Computed values

| Crystal | Space group | System | Functional | Remark | Result |
|---|---|---|---|---|---|
| Mo-for-Si substitution at the (112)[1-10] symmetric tilt grain boundary in WSi$_2$ with the C11b structure | - | replacing Si at the most compressed boundary site, coverage of one solute atom per 0.82 nm² | r2SCAN | not checked against measurements | segregation energy from a substitutional site in bulk WSi2 (negative if bound) -0.49 eV |
| O$_4$SiZr | I4$_1$/amd | La$_{Zr}$-F$_{O}$ complex, charge state -1, total spin 1/2, point group approx. Cs | HSE06 | this charge is never the stable one | net spin on all the F atoms 0.03 electrons; net spin on all the La atoms 0.00 electrons; net spin on all the O atoms 0.19 electrons; net spin on all the Si atoms 0.02 electrons; net spin on all the Zr atoms 0.76 electrons |
| amorphous Ga-Zn-O with Ga:Zn = 2:1 | - | Zn atom (bonded to 4 O at 1.90 to 2.12 Å), defect-free, melt-quenched sample 3 | HSE06 on r2SCAN geometries | such values missed their lab check; a learned potential made the glass | quadrupole coupling C_Q of ⁶⁷Zn 30.3 MHz |
| rutile GeO2 | P42/mnm | Si on Ge's site next to a vacancy of Ge, charge -2, spin 1, about C1 symmetry, nucleus: O with 1 Si at 1.80 Å and 1 Ge at 1.93 Å, 4.16 Å from the atom with the most spin | HSE06 | - | isotropic ¹⁷O hyperfine coupling a -29.1 MHz; axial ¹⁷O hyperfine coupling b (A∥ = a + 2b) -65.3 MHz; net spin on the atom (in its Voronoi cell) 0.851 electrons; net s spin on the atom (in its PAW sphere) 0.014 electrons; net p spin on the atom (in its PAW sphere) 0.693 electrons |
| bare AlN(10-10) | - | C atom (in C6O5W; bonded to O and W; one of 4 alike) of reacted W(CO)6 (split into C6O5W (on Al and N) and O (on Al)), coverage 1.08 per nm² | HSE06 ΔSCF on r2SCAN+rVV10 geometries | its lab check passed, but had no case like this; other products may be lower; less sure, as electrons probably drifted into a level that the hole pulls down | core-level C 1s binding energy (from the vacuum level of the adsorbate-free surface, calibrated to one measured line) 292.16 eV |
| clean Ge(100)-p(2×2) surface with asymmetric dimers | - | F atom (bonded to C; F-C 1.34 Å; one of 2 alike) of intact adsorbed hexafluorobutadiene, coverage 0.78 × 10¹⁴ cm⁻² | PBEsol ΔSCF on r2SCAN+rVV10 geometries | its lab check passed, but had no case like this | core-level F 1s binding energy (from the vacuum level of the adsorbate-free surface, calibrated to one measured line) 691.95 eV |
| CH$_2$CC on η2-CuAl(001) with mixed Al/Cu termination (cell axes ordered b < c < a) | - | - | optB88-vdW//rev-vdW-DF2 | the same calculation in rev-vdW-DF2 missed its lab check | formation energy (against CH4(g) and H2(g)) 4.00 eV |
| amorphous Si3N4 with 4.3 NH2 and 4.3 NH per nm² | - | etch step (*N)2(*NH)Si(OH) + H2O(g) + H2O(g) → (*N)(*NH)Si(OH)2 + *NH + H2O(g) (H2O breaking the Si-N back bond (to *N), with a second H2O as the proton's relay), at the Si that starts bonded to O at 1.64, N at 1.71, N at 1.79 and N at 1.86 Å, whose 1.86 Å bond breaks, 1.16 nm² cell | RPBE//r2SCAN+rVV10 | not checked against measurements; its edge-sharing tetrahedra may be unusually reactive; one patch of a glass that a learned potential made; one site of one small amorphous model; the surface is metastable, as it has a lower form | reaction energy (from the separated reactants to the separated products) -1.25 eV |
| the reaction SiHF2* → SiHF* + F* on Si-terminated HfSi(210) (axes b < c < a) | - | - | RPBE//rev-vdW-DF2 | not checked against measurements | reaction energy (each species adsorbed separately) -0.26 eV |
| the reaction ZrCp2Cl2* + AlH3* → ZrCp2Cl* + AlH3Cl* on Al-terminated D023-ZrAl3(110) | - | - | harmonic transition-state theory on RPBE//rev-vdW-DF2 | - | log10 of the forward rate constant in s⁻¹ (200 °C, per site at unit coverages) 0.3; log10 of the forward rate constant in s⁻¹ (300 °C, per site at unit coverages) 2.2; log10 of the forward rate constant in s⁻¹ (400 °C, per site at unit coverages) 3.6; log10 of the backward rate constant in s⁻¹ (300 °C, per site at unit coverages) 3.2 |
| diamond (C) | - | Sn$_{C}$-Mg$_{C}$ complex, charge -1, spin 1/2, about C1 symmetry, nucleus: C with 3 C at 1.43 to 1.55 Å and 1 Mg at 1.82 Å, with the most spin | HSE06 | - | isotropic ¹³C hyperfine coupling a 164 MHz; axial ¹³C hyperfine coupling b (A∥ = a + 2b) 48.3 MHz; net spin on the atom (in its Voronoi cell) 0.392 electrons; net s spin on the atom (in its PAW sphere) 0.030 electrons; net p spin on the atom (in its PAW sphere) 0.261 electrons |
| monoclinic HfO2 | P21/c | Al on Hf's site next to Ta on Hf's site, charge +1, spin 1/2, about C1 symmetry, nucleus: Al with 6 O at 1.84 to 2.10 Å, part of the defect, 2.08 Å from the atom with the most spin | DD-PBE0 on HSE06 geometries | a lower, rearranged state exists; the sign means little, as η is near 1 | quadrupole coupling eQVzz/h of ²⁷Al -6.11 MHz |
| Si$_3$N$_4$/Al$_{0.25}$Ga$_{0.75}$N system (polar Al$_{0.25}$Ga$_{0.75}$N orientations) | - | Al atom (bonded to 4 N at 1.80 to 2.00 Å; 1.8 Å from the defect's centre; 1.3 Å into the Al0.25Ga0.75N from the interface at the N face (000-1) of Al0.25Ga0.75N) at an N dangling bond (backed by two Al and one Ga) (charge -1; 0.9 Å into the Al0.25Ga0.75N from the interface at the N face (000-1) of Al0.25Ga0.75N) in a stack | r2SCAN ΔSCF on HSE06 geometries | atoms' shifts narrowly missed their lab check; one small model of the interface; the frozen core made Al's shifts 12% off in test molecules | core-level Al 2p binding-energy shift (relative to the mean line inside the Al0.25Ga0.75N without the defect) -0.40 eV |
| the gas-phase abstraction SiHCl3 + F → SiCl3 + HF | - | - | ωB97M-V//ωB97X-D3(BJ) | - | reaction enthalpy at 298 K -172.3 kJ/mol; Gibbs energy of reaction at 100 °C and 1 bar -180.0 kJ/mol; Gibbs energy of reaction at 200 °C and 1 bar -182.1 kJ/mol; Gibbs energy of reaction at 300 °C and 1 bar -184.0 kJ/mol; Gibbs energy of reaction at 400 °C and 1 bar -185.9 kJ/mol |
| gaseous W(GeH2Br)Br4 | - | - | ωB97X-D3(BJ) | - | dipole moment 2.24 D |
| gas-phase ReCl$_5$ + Si$_2$H$_6$ silylation product complex before separation into Re(SiH$_3$)Cl$_4$ and SiH$_3$Cl | - | spin multiplicity 3 | ωB97X-V | - | Re-H distance (additional bond between the two reactants) 1.74 Å; Re-H Mayer bond order (additional bond between the two reactants) 0.54; Cl-Si distance (additional bond between the two reactants) 2.47 Å; Cl-Si Mayer bond order (additional bond between the two reactants) 0.45; total Hirshfeld charge on the first reactant's atoms -0.38 e; net spin population on the first reactant's atoms 2.00 |